F-43m CdTe(110) on Pnma YF3(111) by r2SCAN+rVV10 => work of separation per unit area 0.49 J/m2, minimum interfacial distance 2.40 Å, interface dipole -0.05 eV